Computed values

C8H8I4 (space group P2_1/c, no. 14), +2% uniaxial strain along [010]
functional: r2SCAN+D3(BJ)
volume: 15 Å³ per atom

C34H42N6NiS4 (space group P-1, no. 2), at 3 GPa
functional: r2SCAN+rVV10
calculated band gap: 0.5 eV

MgSnF6 (space group P312, no. 149)
functional: PBEsol+D3(BJ)
elastic constant C33: 117.8 GPa
elastic constant C44: 51.87 GPa
Poisson's ratio (Hill average): 0.264
longitudinal speed of sound in a polycrystal: 4.912 km/s
transverse speed of sound in a polycrystal: 2.780 km/s
elastic Debye temperature: 398.3 K

ZnSe (space group I-43m)
functional: DFT-r2SCAN
onset of strong absorption (10 per μm): 3.377 eV
reflectance at 589 nm: 19.48 %
refractive index at 589 nm: 2.580
extinction coefficient at 589 nm: 0.006
refractive index at 193 nm: 1.932
extinction coefficient at 193 nm: 1.895
experimental value: ZnSe (phase not stated): refractive index 2.39 (single crystal, at 10600 nm, cubic)

CoPdO3 (space group R-3, no. 148)
functional: DFT-PBEsol
volume: 10 Å³ per atom

AgZnSbO4 (space group I-4)
functional: SevenNet-0 (machine-learned potential)
elastic constant C44: 17.88 GPa
Poisson's ratio (Hill average): 0.356
longitudinal speed of sound in a polycrystal: 3.479 km/s
transverse speed of sound in a polycrystal: 1.644 km/s
elastic Debye temperature: 213.7 K

As2S3 (space group P-1, no. 2)
functional: sX-LDA
calculated band gap: 2.4 eV
experimental value: As2S3 (amorphous): optical gap 2.36 eV (298 K, Tauc gap)

CdRhCo2C (space group P4/mmm, no. 123)
functional: mBEEF
net moment: 0.5 μB per atom

BiSeO (space group I4/mmm, no. 139)
functional: mBEEF
hole mass (harmonic mean over directions): 0.657 m_e

W6Cu7 (space group R-3m, no. 166), +2% uniaxial strain along [1-100]
functional: DFT-PBEsol
volume: 13 Å³ per atom

Fe7Pt2Pd5 (space group P4/mmm), on the lattice of Fe7Pt2Ni5
functional: DFT-r2SCAN
density of states within about 0.4 eV of the Fermi level: 0.496 states/eV per atom
spin polarisation near the Fermi level: -50.86 %
largest spin moment on one atom: 2.991 μB

C9H7P3 (space group P-1, no. 2)
functional: rVV10
calculated band gap: 1.0 eV

PdAu2In6 (space group C2/c, no. 15)
functional: PET-OMat-S (machine-learned potential)
shear modulus (Hill average): 23.49 GPa
Young's modulus (Hill average): 62.20 GPa
highest zone-centre vibration of the computed cell: 154.0 cm⁻¹
energy relative to the Immm order: 0.060 meV/atom
Poisson's ratio (Hill average): 0.324
longitudinal speed of sound in a polycrystal: 3.143 km/s

Cs2CaClI3 (space group Immm, no. 71)
functional: DFT-r2SCAN
remark: doubtful
mean electron mass: 0.36 electron masses

MoRuIrO6 (space group P3m1, no. 156), -1.2% biaxial strain in the (0001) plane
functional: DFT-PBEsol
net moment: 0.2 μB per atom

RbHgTlCl6 (space group P312, no. 149)
functional: DFT-r2SCAN
energy of formation: -1.1 eV per atom

Cu2ZrTe3 (space group Imm2, no. 44)
functional: DFT-HSE06
volume: 29 Å³ per atom

Au8Li (space group I4/mmm, no. 139)
functional: DFT-HSE06
volume: 17 Å³ per atom

ScTi3Si2 (space group Fmm2, no. 42)
functional: DFT-r2SCAN
density of states within about 0.2 eV of the Fermi level: 0.765 states/eV per atom

CuZrF6 (space group P-31c, no. 163)
functional: DFT-PBEsol
net moment: 0.1 μB per atom

OsO4 (space group C2/c), at 1.5 GPa
functional: HSE06+D3
onset of strong absorption (10 per μm): 4.709 eV
reflectance at 589 nm: 12.85 %
refractive index at 589 nm: 2.117
extinction coefficient at 589 nm: 0.000
refractive index at 193 nm: 1.455
extinction coefficient at 193 nm: 0.845

Cd2SnHg3Te6 (space group Cm, no. 8)
functional: DFT-PBEsol
energy of formation: -0.2 eV per atom

AgCuHgSiSe4 (space group I-4)
functional: DFT-HSE06
calculated band gap: 0.9 eV

ScZr2As (space group Cmcm, no. 63)
functional: DFT-HSE06
lowest optical phonon at the zone centre (negative if imaginary): 104.6 cm⁻¹